Computed values

compound & symmetry & case & method & remark & result \\
\hline
Mg in place of one Mo atom in the top plane of the Mo(100) surface & - & - & RPBE on rescaled rev-vdW-DF2 geometries & the same calculation in rev-vdW-DF2 missed its lab check on pure metals; reference state: run without spin, though it may be magnetic & energy of the impurity at this site relative to the same kind of site 4.6 Å deep (negative means more stable here) -2.45 eV \\
the gas-phase reaction AlEt3(NMe3) → AlEt3 + NMe3 & - & - & a collision-limit estimate on PBE0-D3(BJ) & not checked against measurements & log10 of the upper-bound first-order rate constant (s⁻¹) in the high-pressure limit at 200 °C 7.2; log10 of the upper-bound first-order rate constant (s⁻¹) in the high-pressure limit at 300 °C 9.2; log10 of the upper-bound first-order rate constant (s⁻¹) in the high-pressure limit at 400 °C 10.6 \\
Ga–P oxidation reaction between HO$_2$⁻ and the Ga(OH)$_2$(H$_2$O)–PH$_2$ molecular cluster model of GaP in aqueous solution & - & with 3 extra water molecules treated explicitly, 1 mol L⁻¹ etchant, oxidation via a multistep mechanism & r2SCAN-D4/SMD//B3LYP-D4 & this method missed its lab check; the change with temperature is unreliable; B3LYP-D4 and ωB97M-V disagree, so the saddle may be misplaced; the metal has fewer neighbors than in many solids, so may react far more easily than its film; the metal may hold too few waters; ωB97M-V's barriers on metals are below measured ones & log10 of the reaction rate per bond in 1/s from the Eyring equation at 80 °C with 1 M etchant 4.6 \\
the gas-phase dissociation CH2FCN → CH2F + CN & - & parent molecule: fluoroacetonitrile & CCSD(T)//ωB97X-D3(BJ) & not checked against measurements & energy required to break the bond at T = 0 K 4.92 eV \\
a free-standing (100) film of 6 cation layers cut from polar orthorhombic (Pca21) ZrO2 & - & polar axis c, 1×2 cell, bare, doped with 1 Ti for Zr per 51 Å² cell, dopants in the second cation layer & one-shot HSE06 on r2SCAN+rVV10 orbitals and geometries & the same calculation in r2SCAN+rVV10 missed its lab check; the doped film is only metastable; includes the doped film's leaving its phase with the dopants in the middle & segregation energy ΔE$_{seg}$ with respect to the slab's middle layers (negative values favour segregation) 0.658 eV per Ti \\
gaseous RhMe2 & - & name: dimethylrhodium & r2SCAN-D4//ωB97X-D3(BJ) & not checked against measurements & VIE 7.93 eV; vertical electron affinity 0.87 eV; EA_ad 0.97 eV; anion vertical electron detachment energy (VEDE) 0.91 eV \\
the gas-phase addition MoO2F2 + H2O → MoO(OH)2F2 & - & - & ωB97M-V//ωB97X-D3(BJ) & not checked against measurements & reaction enthalpy ΔH$_r$ (298 K) -16.5 kJ/mol; ΔG of reaction at 100 °C and 1 bar 35.1 kJ/mol; ΔG of reaction at 200 °C and 1 bar 48.8 kJ/mol; ΔG of reaction at 300 °C and 1 bar 62.3 kJ/mol; ΔG of reaction at 400 °C and 1 bar 75.6 kJ/mol \\
GaP (gallium phosphide) & #216 & Ca_Ga at the (111) CTB, rotational twin, charge state -1 & PBEsol on rescaled r2SCAN geometries (VASP) & not checked against measurements; uncertain by about 0.005 eV from the potential step across the fault & dopant segregation energy at the site closest to the fault plane, taken from the side of the polar fault with the lower dopant energy, negative values meaning segregation is favored -0.052 eV; dopant segregation energy at the most favorable site near the fault, taken from the side of the polar fault with the lower dopant energy, negative values meaning segregation is favored -0.104 eV \\
wurtzite AlN alloyed with Li and Ti at 4.17% and 8.33% of the cation sites, respectively & - & no applied stress, one SQS realization with cell contents Al$_{42}$Ti$_4$Li$_2$N$_{48}$ & HSE06 hybrid DFT & this method missed its lab check & calculated VBM–CBM gap (counting any defect levels) 3.51 eV \\
TiCl$_4$ adsorbed on germanium (100)-(2×1) terminated with one Cl per dimer atom & - & adsorbed as the whole molecule, 0.78 per square nanometre & r2SCAN+rVV10 & not checked against measurements & electronic adsorption energy ΔE$_{ads}$, exothermic negative -0.30 eV \\
wurtzite Al$_{0.67}$Sc$_{0.33}$N containing 16.7 at.% lanthanum relative to total cations & - & single-domain (0001) epitaxial film, +1% biaxial strain, alloy modeled by one Al$_{24}$Sc$_{16}$La$_8$N$_{48}$ SQS & DFT (PBEsol) & the same calculation in r2SCAN+rVV10 missed its lab check & effective thin-film piezoelectric coefficient d$_{33}$,f (substrate-clamped, along the surface normal) 14.57 pm/V \\
B2H6 adsorbed on bare α-quartz SiO2(0001), closed by siloxane bridges & - & coverage 0.70 per nm², intact & r2SCAN+rVV10 & not checked against measurements & electronic adsorption energy ΔE$_{ads}$, exothermic negative -0.25 eV \\
zinc-blende gallium arsenide & - & complex of the arsenic vacancy and the hydrogen interstitial, charge +1, spin 1/2, about Cs symmetry, nucleus: As with 4 Ga at 2.45 Å, 6.22 Å from the atom with the most spin & PBEsol on HSE06 geometries & this charge is never the stable one; rough, as it's sensitive to the k-mesh & quadrupole coupling constant e²qQ/h of ⁷⁵As 10.2 MHz \\
HCHO on the Al-terminated (100) surface of RuAl & - & - & rev-vdW-DF2 & - & change in zero-point energy upon adsorption 0.07 eV; net adsorbate charge (Bader partitioning of the electron density) -1.55 e; adsorbate-induced work function change, one adsorbate per 1.07 nm² 0.69 eV; highest harmonic wavenumber of the adsorbate 2871 cm⁻¹ \\
MgNi$_2$Sn & #225 & - & r2SCAN meta-GGA & not checked against measurements & electron-phonon coupling parameter 0.336; λ$_{tr}$ 0.381; logarithmically averaged phonon energy ħω_log 12.9 meV \\
Si(100)-2×1 with the dangling bond of every dimer atom saturated by one H & - & etch step (*Si)2(*SiH)SiF + HF(g) → (*Si)(*SiH)SiF2 + *SiH (HF breaking the Si-Si back bond; biaxially strained by -2%), periodic slab with a lateral area of 1.14 nm² & HSE06-D3(BJ)//r2SCAN+rVV10 & not checked against measurements & adsorption energy of the pre-reaction complex (negative if exothermic) -0.32 eV; relative energy of the product (separated reactants = 0) -0.56 eV \\
wurtzite AlN with Zn on 16.7% of the cation sites and Hf on 16.7% of the cation sites & - & (0001) film at 0% biaxial strain, one quasi-random Al32Zn8Hf8N48 cell & DFT-LDA & not checked against measurements & c-axis longitudinal speed of sound under open-circuit conditions 7.42 km s⁻¹ \\
InGaZnO$_4$ quenched into the amorphous state at 3 K ps⁻¹ & - & Ga atom (bonded to 4 O; 3.99 Å from the defect) at an O vacancy (charge 0; the missing O was bonded to 1 Ga and 2 Zn; nearest metals Zn at 1.5 Å, Ga at 1.7 Å, Zn at 1.9 Å, Zn at 3.2 Å and Zn at 3.5 Å) & r2SCAN meta-GGA & such values missed their lab check; a learned potential made the glass; the sign means little, as η is near 1 & ⁷¹Ga quadrupolar coupling constant C_Q 17.1 MHz; asymmetry η$_Q$ of the quadrupole coupling tensor 0.98 \\
CH$_2$NC* decomposition to CH$_2$* and CN* over the N-terminated (10$\bar{1}$1) facet of epsilon-TaN & - & - & optB88-vdW//rev-vdW-DF2 & not checked against measurements & Δ$_r$E for separately adsorbed species -0.86 eV \\
the reaction SiHCH3* → SiCH3* + H* on Si-terminated C49-TiSi2(021) (axes a < c < b) & - & - & harmonic transition-state theory on RPBE//rev-vdW-DF2 & - & lg(k$_{fwd}$/s⁻¹) at 200 °C 11.7; lg(k$_{fwd}$/s⁻¹) at 300 °C 12.0; lg(k$_{fwd}$/s⁻¹) at 400 °C 12.3; log10 k$_b$ (s⁻¹ per site, unit coverages) at 300 °C 7.6 \\
ordered Hf$_{0.5}$Zr$_{0.5}$O$_2$ & #7 & complex of a carbon substitutional on oxygen and a strontium substitutional on hafnium, polar orthorhombic phase, Hf and Zr in alternate (001) planes, charge +4, at a 3-fold site of O, C1 symmetry, local vibrational mode: the 4th highest of 5 & r2SCAN meta-GGA & its lab check passed, but had no case like this; the structure changed as it relaxed & harmonic isotopic shift Δν relative to ¹²C on ¹³C labeling of the defect's C atom -22.8 cm⁻¹ \\
loss of NH$_3$ from AuCl(NH$_3$) to give AuCl in the gas phase & - & - & B2GP-PLYP-D3(BJ)//ωB97X-D3(BJ) & not checked against measurements & energy required to break the bond at T = 0 K 2.03 eV \\
polar orthorhombic (Pca21) ZrO$_2$ with Al on 12.5% of the cation sites and F on 6.25% of the anion sites & - & 0 GPa, Zr$_{28}$Al$_4$O$_{60}$F$_4$ quasirandom supercell, single configuration, single domain, 1-axis on the long axis, 3-axis on the polarization vector as defined from cubic fluorite & DFT-LDA & not checked against measurements; the polar phase is strongly distorted; a more distorted form of the stress-free polar phase is lower; uncertain, as one strain is very soft & piezoelectric charge coefficient (d33) -3.8 pm/V; piezoelectric charge coefficient (d31) -11.6 pm/V; piezoelectric charge coefficient (d32) -4.5 pm/V; piezoelectric charge coefficient (d15) -7.7 pm/V; piezoelectric charge coefficient (d24) 10.6 pm/V \\
F-substituted β-Si$_3$N$_4$(0001) (6.0 F/nm² and 6.0 NH/nm² before substitution, 0.7 N/nm² removed, 3 F added per N removed) & - & lateral cell area of 1.50 nm² & r2SCAN+rVV10 & a rebuilt layer, which a real surface needn't reach; from a provisional projection & mean F-Si ICOHP for added F bonded to 1 Si -9.09 eV; ⟨ICOBI⟩(F–Si), added F, CN_Si = 1 0.68 \\